[TeF<sub>3</sub>(OH)(H<sub>2</sub>O)](aq), five-coordinate square pyramid, singlet state
functional: ωB97M-V/SMD//B3LYP-D4 with 12 explicit outer waters
total intrinsic atomic orbital charge on the outer waters: 0.20 e

aqueous [Ce(HSO4)(H2O)7]³⁺, dodecahedral, singlet, ligand bound by 1 sulfuryl O, protonated at sulfuryl O; ligand, in any protonation state: sulfate
functional: ωB97M-V/SMD//B3LYP-D4 with 12 explicit outer waters
total intrinsic atomic orbital charge on the outer waters: 1.02 e

aqueous [Cr(C3H2O4)2(H2O)2]⁻, octahedral, quartet, ligand bound by 4 carboxyl O; ligand, in any protonation state: malonate
functional: ωB97M-V/SMD//B3LYP-D4 with 12 explicit outer waters
total intrinsic atomic orbital charge on the outer waters: -0.10 e

[Cr(C<sub>2</sub>H<sub>8</sub>N<sub>2</sub>)(OH)(H<sub>2</sub>O)<sub>3</sub>]²⁺ complex in water, octahedral, quartet, ligand bound by 2 amine N; ligand, in any protonation state: ethylenediamine
functional: ωB97M-V/SMD//B3LYP-D4 with 12 explicit outer waters
total intrinsic atomic orbital charge on the outer waters: 0.35 e